First-principles data

[PBEsol on HSE06 geometries] GaN, Mn_Ga–Al_Ga pair, charge 0, spin 2, about Cs symmetry, nucleus: Ga with 4 N at 1.94 to 1.95 Å, 3.2 Å from the atom with the most spin, mean of 2 alike (remark: the sign means little, as η is near 1): e²qQ/h for ⁶⁹Ga = -3.02 MHz
[r2SCAN on HSE06 geometries] beta-Ga₂O₃, W_Ga center, charge +1, spin 1, on the Ga site with 6 O at a mean 2.00 Å, about C1 symmetry, nucleus: Ga with 6 O at 1.91 to 2.13 Å, 3.13 Å from the atom with the most spin: e²qQ/h for ⁶⁹Ga = 9.15 MHz, local spin population from Voronoi analysis = 0.015 electrons